DFT results

As measured, K2O (Fm-3m) has a formation enthalpy of -361.5 kJ/mol (298 K). At the PBE+D3(BJ) level, antifluorite K<sub>2</sub>O (Fm-3m) (remark: doubtful: it includes the strain energy of another functional's geometry) shows a formation energy per atom of -1.16 eV per atom.